Compound & Space group & System & Method & Remark & Substitution energy E_sub [eV] \\
\hline
AlGaMgO4 & Imma & substitutional Sb impurity at the Mg site (Sb_Mg), 1 in every 4 substituted & PET-OMat-S (machine-learned potential) & - & 6.75 \\
Sn2ZrBa3O9 & P4/mmm & substitutional N impurity at the O site (N_O) (site 1 of 4), 1 in every 18 substituted & BLYP & doubtful: it includes the strain energy of another functional's geometry & 4.70 \\
ordered Hg0.5Zn0.5S & R3m & substitutional Cu impurity at the Zn site (Cu_Zn), 1 in every 7 substituted & r²SCAN & - & 1.81 \\
MoSeTe & P-6m2 & substitutional As impurity at the Te site (As_Te), 1 in every 8 substituted & rev-vdW-DF2 & - & 0.62 \\
Hf3TiN4 & P-1 & Mo substituting for Hf (site 2 of 2), under +1.5% of biaxial strain in the (010) plane ({110} on the underlying cubic axes), 1 in 12 & MACE-MPA-0 (machine-learned potential) & - & 2.88 \\
AlInZnO4 & Imma & substitutional Ni impurity at the In site (Ni_In), 1 in every 4 substituted & r2SCAN+rVV10 & doubtful: it includes the strain energy of another functional's geometry & 1.42 \\
AlGaSbAs & R3m & substitutional Si impurity at the Sb site (Si_Sb), 1 in every 7 substituted & SCAN & doubtful: it includes the strain energy of another functional's geometry & 0.68 \\
Pb2Pd & I4/mcm & substitutional Cu impurity at the Pd site (Cu_Pd), 1 in every 8 substituted & r²SCAN & doubtful: it includes the strain energy of another functional's geometry & 0.90 \\
IrZr2 & I4/mcm & substitutional Cu impurity at the Ir site (Cu_Ir), 1 in every 8 substituted & GGA-PBEsol & - & 1.60 \\
Mo3WS4Se4 & P3m1 & substitutional Ta impurity at the Mo site (Ta_Mo) (site 1 of 3), 1 in every 9 substituted & PET-OMat-S+D3(BJ) (machine-learned potential) & - & -0.21 \\
ordered Ge0.2Si0.8 & Cm & substitutional Mg impurity at the Si site (Mg_Si) (site 6 of 8), 1 in every 24 substituted & r²SCAN & - & 2.28 \\
MoTiSeTe3 & P3m1 & substitutional Nb impurity at the Mo site (Nb_Mo), 1 in every 4 substituted & LDA & doubtful: it includes the strain energy of another functional's geometry & -0.42 \\
Ge2SbGaTe5 & P3m1 & substitutional Zn impurity at the Ga site (Zn_Ga), 1 in every 4 substituted & LDA & doubtful: it includes the strain energy of another functional's geometry & 0.09 \\
Cd3SSeTe & P1 & substitutional As impurity at the Te site (As_Te) (site 1 of 2), 1 in every 4 substituted & MACE-MPA-0+D3(BJ) (machine-learned potential) & - & 0.87 \\
SnSi4C5 & R3m & N substituting for C (site 3 of 5), 1 in 20 & PET-MAD-S 1.6 (machine-learned potential) & - & -0.62 \\
In3NAs2 & P3m1 & substitutional O impurity at the N site (O_N), 1 in every 4 substituted & SevenNet-l3i5 (machine-learned potential) & - & -3.09 \\
RuCuAl3 & I4mm & Sn substituting for Al (next to 2 Al, 4 Cu and 4 Ru), 1 in 15 & PET-OMat-S (machine-learned potential) & - & 1.53 \\
ordered Si1.5Ge0.5C & Pmm2 & substitutional B impurity at the Si site (B_Si) (site 2 of 4), 1 in every 12 substituted & GGA-PBEsol & - & 0.25 \\
Ta2VC3 & C2/m & Pb substituting for Ta, 1 in 10 & GGA-PBEsol & - & 8.16 \\
InGaAlAs3 & Cm & Pb substituting for Ga (site 2 of 2), 1 in 6 & SevenNet-l3i5 (machine-learned potential) & - & 1.02 \\
GaInAsSb & R3m & substitutional Ge impurity at the Sb site (Ge_Sb), 1 in every 7 substituted & PET-OMat-S (machine-learned potential) & - & 0.38 \\
GeSb2Se4 & - & substitutional Bi impurity at the Se site (Bi_Se) (next to 3 Ge) in a sheet, 1 in every 16 substituted & GGA-PBEsol & - & 1.18 \\
CuLi5O2S & P4/mmm & substitutional N impurity at the S site (N_S), 1 in every 4 substituted & GGA-PBE & - & 4.66 \\
AlB2P3 & Cmc21 & substitutional Hg impurity at the Al site (Hg_Al), 1 in every 12 substituted & r²SCAN & doubtful: it includes the strain energy of another functional's geometry & 2.66 \\